First-principles data

Q: What does r2SCAN+rVV10 give for the reaction Sn-O-H* + ZrCl4 → Sn-O-ZrCl3* + HCl (next cycle's ligand exchange; following O-H* + SnCl4 → O-SnCl3* + HCl and then O-SnCl3* + H2O → O-SnCl2(OH)* + HCl and then O-SnCl2(OH)* + H2O → O-SnCl(OH)2* + HCl and then O-SnCl(OH)2* + H2O → O-Sn(OH)3* + HCl; the grafted Sn is bonded to one O and one OH of the surface) on OH-terminated α-cristobalite SiO2(101) with 4.9 OH nm⁻² as single silanols (1.63 nm² supercell) (remark: the starting surface has a lower form; charges from the smooth valence density)?
A: The Bader charge of the reacting O atom at the transition state is -1.24 e, the Bader charge of the reacting H atom at the transition state is 0.41 e, the Bader charge of the reacting Zr atom at the transition state is 2.49 e and the Bader charge of the reacting Cl atom at the transition state is -0.39 e.

Q: What does r2SCAN+rVV10 give for the reaction O-H* + O-TiCl3* → (O)2TiCl2* + HCl (later ligand exchange; following O-H* + TiCl4 → O-TiCl3* + HCl; the grafted Ti is bonded to one O and one OH of the surface) on a-InGaZnO4 surface with an areal OH density of 6.9 × 10¹⁴ cm⁻² (1.16 nm² supercell) (remark: one patch of a glass that a learned potential made; charges from the smooth valence density)?
A: The Bader charge of the reacting O atom at the transition state is -1.27 e, the Bader charge of the reacting H atom at the transition state is 0.62 e, the Bader charge of the reacting Ti atom at the transition state is 2.14 e and the Bader charge of the reacting Cl atom at the transition state is -0.70 e.